Calculated properties

r2SCAN run on Ba2IrO4 in I4/mmm, tetragonal, uniaxial [110] strain of -1% finished: volume per atom = 15 Å³/atom
SCAN run on GaAlAs2 in P3m1, trigonal, +1.5% (0001) biaxial strain, out-of-plane dimension fixed finished: theoretical electronic band gap = 0.9 eV
HSE06 run on Sr2SeH2 in P-3m1, trigonal finished: theoretical electronic band gap = 2.7 eV
BEEF-vdW run on Hg2Zn3Se4Te in R3m, at 8 GPa finished: theoretical electronic band gap = 0.0 eV
PBEsol run on V2PtSi2 in Immm, orthorhombic finished: volume per atom = 14 Å³/atom
PBEsol run on SrCaHf2O6 in Imm2, orthorhombic finished: effective mass of electrons = 0.65 mₑ
PBEsol run on zincblende GaAs in F-43m, cubic, uniaxial [001] strain of +4.5% finished: strain energy Es = 11.56 meV atom⁻¹, uniaxial stress (+ tensile, − compressive) = 3.773 GPa
r2SCAN run on HfGe2 in Cmcm, -4.5% biaxial strain in the (010) plane, other dimensions held finished: density of states within about 0.2 eV of the Fermi energy = 0.278 states/eV per atom, strain energy Es = 80.10 meV atom⁻¹, average of the two in-plane principal stresses (tension taken as positive) = -17.98 GPa